Q: What does DD-r2SCAN give for Zn on Si's site in 4H-SiC [P63mc] (on the hexagonal site of Si, net spin 2 μB at charge 0 and 1 μB at charge -1, in a metastable form at charge 0 and -1) (remark: the spin is unsure)?
A: The configuration-coordinate difference ΔQ between the q = 0 and q = -1 equilibrium geometries is 0.97 amu^½ Å and the ΔR_max between charge states 0 and -1 is 0.09 Å.

Task: estimate the DFT (r2SCAN) result for Mg at the Sc position in cubic scandia (Sc site in a shell of 6 O, mean radius 2.12 Å, charge states +1 and 0 with net moments of 2 μB and 1 μB respectively) (remark: the same atoms are lower as another defect; one charge would lose its carrier to a band).
Answer: configuration-coordinate difference ΔQ between the q = +1 and q = 0 equilibrium geometries 1.41 amu^½ Å and ΔR_max between charge states +1 and 0 0.12 Å

Task: estimate the hybrid DFT (HSE06) result for Zn at the B position in boron nitride [F-43m] (total magnetic moment 2 μB for q = +1 and 1 μB for q = 0).
Answer: configuration-coordinate difference ΔQ between the q = +1 and q = 0 equilibrium geometries 0.50 amu^½ Å and ΔR_max between charge states +1 and 0 0.04 Å

Q: What does hybrid DFT (HSE06) give for a substitutional Sn dopant next to a substitutional Zn dopant in silicon (total magnetic moment 1 μB for q = -1 and 0 μB for q = -2)?
A: The configuration-coordinate difference ΔQ between the q = -1 and q = -2 equilibrium geometries is 1.51 amu^½ Å and the ΔR_max between charge states -1 and -2 is 0.07 Å.

Task: estimate the hybrid DFT (HSE06) result for C at the Si position in beta-silicon nitride [P6_3/m] (total magnetic moment 1 μB for q = -3 and 0 μB for q = -4) (remark: one charge is never the lowest (negative U); it has rearranged away from the named sites; the same atoms are lower as another defect; an unsure charge correction).
Answer: configuration-coordinate difference ΔQ between the q = -3 and q = -4 equilibrium geometries 4.68 amu^½ Å and ΔR_max between charge states -3 and -4 0.57 Å

Q: What does HISS give for B at the Si position next to P at the Si position in α-quartz silicon dioxide [P3_221] (net magnetization 1 μB (q = -1), 0 μB (q = -2), metastable geometry for q = -2) (remark: one charge is never the lowest (negative U); the pair isn't bound at some charges)?
A: The configuration-coordinate difference ΔQ between the q = -1 and q = -2 equilibrium geometries is 4.35 amu^½ Å and the ΔR_max between charge states -1 and -2 is 0.60 Å.

Task: estimate the hybrid DFT (HSE06) result for interstitial F near the interface of amorphous Al2O3 on amorphous InGaZn4O7 (5.3 Å into the amorphous Al2O3 from interface 1, bonded to 2 Al at charge +1, bonded to 1 Al at charge -1) (remark: one site in one model; a metastable level; the glass itself may hold the carrier; includes a wider rearrangement of the stack; involves a charge at which the stack's own anions bond to each other; this method missed its lab check; includes rebonding).
Answer: configuration-coordinate difference ΔQ between the +1 and 0 charge states 8.5 amu^½ Å

Task: estimate the HISS result for Zr at the Ga position next to a missing Ga atom in monoclinic gallium(III) oxide (on Ga bonded to 4 O at 1.84 Å on average and Ga bonded to 4 O at 1.84 Å on average, magnetization 1 μB per cell at charge +1 and 2 μB per cell at charge 0, not the lowest-energy form at charge +1) (remark: it has rearranged away from the named sites; one charge is never the lowest (negative U); may be a broken-symmetry spin state; its two charges lie on unlike sites).
Answer: configuration-coordinate difference ΔQ between the q = +1 and q = 0 equilibrium geometries 3.08 amu^½ Å and ΔR_max between charge states +1 and 0 0.22 Å

Q: What does hybrid DFT (HSE06) give for N_O near the a-HfO2/a-InGaZn4O7 interface (d = 6.5 Å from interface 2 into a-InGaZn4O7, first shell 1 Ga / 1 In / 2 Zn) (remark: one site in one model; a metastable level; the glass itself may hold the carrier; includes a wider rearrangement of the stack; not converged with the cell's size; an unsure charge correction; this method missed its lab check; includes rebonding)?
A: The configuration-coordinate difference ΔQ between the +3 and +2 charge states is 38.4 amu^½ Å.

Task: estimate the DD-r2SCAN result for Ni at the Ti position in antiferrodistortive STO (total magnetic moment 0 μB for q = 0 and 1 μB for q = -1) (remark: one charge is never the lowest (negative U); depends on the cell's size; may include a distortion of the host itself).
Answer: configuration-coordinate difference ΔQ between the q = 0 and q = -1 equilibrium geometries 2.91 amu^½ Å and ΔR_max between charge states 0 and -1 0.20 Å

Task: estimate the DFT (r2SCAN) result for F in an interstitial position next to H in an interstitial position in gallium(III) nitride (total magnetic moment 0 μB for q = +2 and 1 μB for q = +1) (remark: the same atoms are lower as another defect; it has rearranged away from the named sites).
Answer: configuration-coordinate difference ΔQ between the q = +2 and q = +1 equilibrium geometries 7.96 amu^½ Å and ΔR_max between charge states +2 and +1 1.01 Å

Q: What does HISS give for Sc at the Ce position in cubic cerium dioxide (total magnetic moment 2 μB for q = +1 and 1 μB for q = 0) (remark: the same atoms are lower as another defect)?
A: The configuration-coordinate difference ΔQ between the q = +1 and q = 0 equilibrium geometries is 3.57 amu^½ Å and the ΔR_max between charge states +1 and 0 is 0.26 Å.

Q: What does DFT (r2SCAN) give for Si at the Hf position next to a missing O atom in m-hafnia (O sublattice position coordinated by 3 Hf atoms, mean separation 2.08 Å, total spin magnetization 1 μB (charge state +1), 0 μB (charge state 0), metastable state of the 0 defect) (remark: one charge is never the lowest (negative U))?
A: The configuration-coordinate difference ΔQ between the q = +1 and q = 0 equilibrium geometries is 3.77 amu^½ Å and the ΔR_max between charge states +1 and 0 is 0.34 Å.

Task: estimate the DD-r2SCAN result for Ru at the Ti position in rutile titania [P4_2/mnm] (net magnetization 3 μB (q = +1), 2 μB (q = 0), metastable geometry for q = +1) (remark: depends on the cell's size).
Answer: configuration-coordinate difference ΔQ between the q = +1 and q = 0 equilibrium geometries 1.79 amu^½ Å and ΔR_max between charge states +1 and 0 0.08 Å

Q: What does HISS give for F at the As position in gallium(III) arsenide (total magnetic moment 1 μB for q = +1 and 0 μB for q = 0) (remark: one charge is never the lowest (negative U); it has rearranged away from the named sites)?
A: The configuration-coordinate difference ΔQ between the q = +1 and q = 0 equilibrium geometries is 10.58 amu^½ Å and the ΔR_max between charge states +1 and 0 is 0.92 Å.

Q: What does HISS give for Sc at the Zn position in zinc-blende ZnS [F-43m] (total magnetic moment 0 μB for q = +1 and 1 μB for q = 0)?
A: The configuration-coordinate difference ΔQ between the q = +1 and q = 0 equilibrium geometries is 1.68 amu^½ Å and the ΔR_max between charge states +1 and 0 is 0.09 Å.